DFT results

With r²SCAN+U shifted to the HSE06 gap, we obtain for monoclinic ilvaite CaFe3Si2O8(OH) a direct absorption at 589 nm of 2.5 per μm.
With r²SCAN shifted to the HSE06 gap, we obtain for CdRuTeO6 in P-31c a direct absorption at 589 nm of 37 per μm.
With r²SCAN+U+rVV10 shifted to the HSE06 gap, we obtain for InTi2Br8 in C2/m a direct absorption at 589 nm of 3.3 per μm.
Calculations on K3Ir2O6 in R-3 with r²SCAN shifted to the HSE06 gap yield a direct absorption at 589 nm of 31 per μm.
Calculations on Sr3C3H2 in Cmcm with r²SCAN shifted to the HSE06 gap yield a direct absorption at 589 nm of 2.7 per μm.
Calculations on Ba3CdIrO6 in R-3c with r²SCAN shifted to the HSE06 gap yield a direct absorption at 589 nm of 6.6 per μm.
Calculations on KCuOsCl6 in C2 with r²SCAN+rVV10 shifted to the HSE06 gap yield a direct absorption at 589 nm of 0.0096 per μm.
With r²SCAN+rVV10 shifted to the HSE06 gap, we obtain for Rb2TiPoS2 in Cmcm a direct absorption at 589 nm of 8.8 per μm.